Calculated properties

Calculations on electrons as charge carriers in AlLa₃MgO₈Sr (space group Amm2) with r2SCAN + SOC yield a Seebeck coefficient (1e+18 cm⁻³ doping, 600 K) of -521 μV K⁻¹, a Seebeck coefficient (1e+19 cm⁻³ doping, 600 K) of -324 μV K⁻¹, a Seebeck coefficient (1e+20 cm⁻³ doping, 600 K) of -145 μV K⁻¹ and a Seebeck coefficient (1e+21 cm⁻³ doping, 600 K) of -38 μV K⁻¹.
Calculations on electrons as charge carriers in BiCuO₂ (space group C2/m) with HSE06 + SOC yield a Seebeck coefficient (1e+18 cm⁻³ doping, 600 K) of -482 μV K⁻¹, a Seebeck coefficient (1e+19 cm⁻³ doping, 600 K) of -286 μV K⁻¹ and a Seebeck coefficient (1e+20 cm⁻³ doping, 600 K) of -116 μV K⁻¹.
Calculations on p-type transport in Mg₃Nb₆O₁₁ (space group P3̄m1) with r2SCAN + SOC (remark: The undoped crystal's own electrons and holes change the coefficient by 10 μV/K or more up to 10¹⁹ per cm³ at 600 K and up to 10²⁰ at 900 K, and the second set's often at heavier doping and lower temperature too. Those values, of which some even have their sign reversed, hang on the gap, and on giving electrons and holes the same relaxation time. r2SCAN usually makes a gap too narrow. HSE06 gives these bands a gap of 1.20 eV) yield a Seebeck coefficient (1e+18 cm⁻³ doping, 600 K) of -27 μV K⁻¹, a Seebeck coefficient (1e+19 cm⁻³ doping, 600 K) of 363 μV K⁻¹, a Seebeck coefficient (1e+20 cm⁻³ doping, 600 K) of 336 μV K⁻¹ and a Seebeck coefficient (1e+21 cm⁻³ doping, 600 K) of 164 μV K⁻¹.
With HSE06 + SOC, we obtain for electrons as charge carriers in As (arsenic) (space group Cmce) a Seebeck coefficient (1e+18 cm⁻³ doping, 600 K) of -232 μV K⁻¹, a Seebeck coefficient (1e+19 cm⁻³ doping, 600 K) of -252 μV K⁻¹, a Seebeck coefficient (1e+20 cm⁻³ doping, 600 K) of -128 μV K⁻¹ and a Seebeck coefficient (1e+21 cm⁻³ doping, 600 K) of -68 μV K⁻¹.
Calculations on electrons as charge carriers in AsIn₂O₅ (space group P1̄) with r2SCAN + SOC yield a Seebeck coefficient (1e+18 cm⁻³ doping, 600 K) of -577 μV K⁻¹, a Seebeck coefficient (1e+19 cm⁻³ doping, 600 K) of -379 μV K⁻¹, a Seebeck coefficient (1e+20 cm⁻³ doping, 600 K) of -190 μV K⁻¹ and a Seebeck coefficient (1e+21 cm⁻³ doping, 600 K) of -52 μV K⁻¹.
Calculations on electrons as charge carriers in HfP₂S₆ (space group Fdd2) with HSE06 + SOC yield a Seebeck coefficient (1e+18 cm⁻³ doping, 600 K) of -704 μV K⁻¹, a Seebeck coefficient (1e+19 cm⁻³ doping, 600 K) of -505 μV K⁻¹, a Seebeck coefficient (1e+20 cm⁻³ doping, 600 K) of -308 μV K⁻¹ and a Seebeck coefficient (1e+21 cm⁻³ doping, 600 K) of -117 μV K⁻¹.
Calculations on electrons as charge carriers in As₂Ba₂Mg₂O (space group C2/m) with HSE06 + SOC yield a Seebeck coefficient (1e+18 cm⁻³ doping, 600 K) of -468 μV K⁻¹, a Seebeck coefficient (1e+19 cm⁻³ doping, 600 K) of -274 μV K⁻¹ and a Seebeck coefficient (1e+20 cm⁻³ doping, 600 K) of -108 μV K⁻¹.
With r2SCAN + SOC, we obtain for electrons as charge carriers in AgInMgSe₃ (space group Cm) (remark: The undoped crystal's own electrons and holes change the coefficient by 10 μV/K or more up to 10¹⁸ per cm³ at 900 K, and the second set's often at heavier doping and lower temperature too. Those values hang on the gap, and on giving electrons and holes the same relaxation time. r2SCAN usually makes a gap too narrow. HSE06 gives these bands a gap of 1.21 eV) a Seebeck coefficient (1e+18 cm⁻³ doping, 600 K) of -336 μV K⁻¹, a Seebeck coefficient (1e+19 cm⁻³ doping, 600 K) of -158 μV K⁻¹ and a Seebeck coefficient (1e+20 cm⁻³ doping, 600 K) of -52 μV K⁻¹.